{"compound": "ZnHgSeTe", "space_group": "No. 156", "method": "MACE-MPA-0 (machine-learned potential)", "heat of formation [eV/atom]": -0.34}
{"compound": "HfZr3O8", "space_group": "No. 12", "method": "MACE-MPA-0 (machine-learned potential)", "heat of formation [eV/atom]": -3.50}
{"compound": "ZrWSi", "space_group": "No. 189", "method": "PBEsol", "heat of formation [eV/atom]": -0.59}
{"compound": "Nb4Co7Ge6", "space_group": "No. 229", "method": "LAK", "remark": "doubtful: it includes the strain energy of another functional's geometry", "heat of formation [eV/atom]": -0.15}
{"compound": "CrMnPt2Cd2", "space_group": "No. 6", "method": "PET-OMat-S (machine-learned potential)", "heat of formation [eV/atom]": 0.12}
{"compound": "In5AlP6", "space_group": "No. 156", "method": "RPBE+D3", "remark": "doubtful: it includes the strain energy of another functional's geometry", "heat of formation [eV/atom]": -0.32}
{"compound": "ScFeGe", "space_group": "No. 189", "method": "LDA", "heat of formation [eV/atom]": -0.68}
{"compound": "In2GaAlO6", "space_group": "No. 146", "method": "PBEsol", "heat of formation [eV/atom]": -2.01}